formula & space group & theory & average volume per atom [Å³ per atom] \\
\hline
trigonal PbGe2C3 & #156 & r²SCAN & 14.0 \\